First-principles data

reaction SiN(CH3)2* → N(CH3)2* + Si* on Sc/Si-terminated ScSi(010) (axes c < a < b) by optB88-vdW//rev-vdW-DF2 (remark: not checked against measurements) → surface reaction energy ΔE, each adsorbate in its own cell -0.50 eV
Ru(10-10) at a terrace loading of 9.8 F/nm², etch step *RuO2 + *F → RuO2F(g) (the Ru is an adatom, and takes F from the terrace), 0.92 nm² cell by RPBE//r2SCAN+rVV10 (remark: not checked against measurements; its electronic state is in doubt; r2SCAN+rVV10's magnetism here may be an artefact) → reaction energy excluding product desorption -0.01 eV, reaction energy, final state the adsorbed product in its most stable form found -0.69 eV
(2×1) Si(100) with one fluorine atom chemisorbed on each atom of the surface dimers, etch step (*Si)2SnF2 → the surface without it + SnF2(g) (SnF2 leaving; once the site has reacted with 1 F2; Sn in place of the reacting Si atom), 1.18 nm² cell by rev-vdW-DF2//r2SCAN+rVV10 (remark: r2SCAN+rVV10 missed its lab check on desorption) → ΔE for the reaction giving separated products 1.52 eV
the reaction SiI2* → SiI* + I* on Co/Si-terminated CoSi2(110) by optB88-vdW//rev-vdW-DF2 (remark: not checked against measurements; an adsorbate has partly split) → surface reaction energy ΔE, each adsorbate in its own cell -0.44 eV
GeSe in the amorphous state, reaction Ge-Ge + H2O → Ge-OH + H-Ge of one molecule with one Ge-Ge bond, at one 2.59 Å bond picked for a low transition state and for a low product, with the attacked Ge bonded to 2 Se and 1 Ge, and the leaving Ge to 3 Se and 1 Ge at angles of 107°, 116° and 122° to the bond by rev-vdW-DF2 on r2SCAN+rVV10 geometries (remark: the same calculation in r2SCAN+rVV10 missed its lab check on reaction energies; a learned potential made the glass) → E(product) − E(empty glass) − E(free molecule) 0.14 eV
reaction Si2H6* → 2 SiH3* on Co/Si-terminated CoSi(100) precovered with 2.6 acac per nm², 1.56 nm² cell, acac: acetylacetonate by RPBE//rev-vdW-DF2 (remark: not checked against measurements; the surface itself rearranges; the layer rearranges into a higher form than its reference, and a lower one may exist; it may split as it lands) → surface reaction energy ΔE, each adsorbate in its own cell 0.10 eV
ZrSiO4 in the amorphous state, reaction Si-O + NH3 → Si-NH2 + H-O of one molecule with one Si-O bond, at one 1.68 Å bond picked for a low product, with the attacked Si bonded to 4 O, and the leaving O to 1 Si and 2 Zr at angles of 101° and 129° to the bond by PBE0-D3(BJ) on r2SCAN+rVV10 geometries (remark: the same calculation in r2SCAN+rVV10 missed its lab check on reaction energies; a learned potential made the glass; other bonds change too; the search is unsure in glasses with a metal) → E(product) − E(empty glass) − E(free molecule) -0.97 eV
amorphous Al3O3N, reaction Al-N + NH3 → Al-NH2 + H-N of one molecule with one Al-N bond, at one 2.04 Å bond picked for a low transition state, with the attacked Al bonded to 1 O and 3 N, and the leaving N to 4 Al at angles of 107°, 110° and 112° to the bond by PBE0-D3(BJ) on r2SCAN+rVV10 geometries (remark: the same calculation in r2SCAN+rVV10 missed its lab check on reaction energies; a learned potential made the glass; other bonds change too; the search is unsure in glasses with a metal) → E(product) − E(empty glass) − E(free molecule) -0.11 eV
surface reaction Al(CH3)3Cl* + NiCl* ⟶ Al(CH3)2Cl* + Ni(CH3)Cl* on the Al-terminated NiAl(100) slab by RPBE//rev-vdW-DF2 (remark: this method puts whole depositions too far uphill; a bond is so stretched that an adsorbate may be little more than its pieces) → surface reaction energy ΔE, each adsorbate in its own cell -0.75 eV
Ru(C2H5)Cl(CO)3* → Ru(C2H4)Cl(CO)3* + H* on Al/Ru-terminated RuAl(110) by rev-vdW-DF2 (remark: this method puts whole depositions too far uphill; a ligand is bound by another atom than usual) → surface reaction energy ΔE, each adsorbate in its own cell -0.38 eV
reaction Co(tmeda)(C2H5)Cl* → Co(tmeda)Cl* + C2H5* on Co(0001), tmeda: tetramethylethylenediamine by rev-vdW-DF2 (remark: this method puts whole depositions too far uphill; a pose with a barely broken bond is lower) → surface reaction energy ΔE, each adsorbate in its own cell -0.85 eV
HCOOH* → COOH* + H* on Rh(211) precovered with 5.6 Cl/nm², 1.07 nm² cell by RPBE//rev-vdW-DF2 (remark: not checked against measurements; the layer rearranges into a higher form than its reference, and a lower one may exist) → surface reaction energy ΔE, each adsorbate in its own cell 0.23 eV